Simulation summary

thortveitite-type In2Si2O7 by r²SCANh, of the electrons alone, at long wavelengths => double refraction 0.075, optical index n 1.765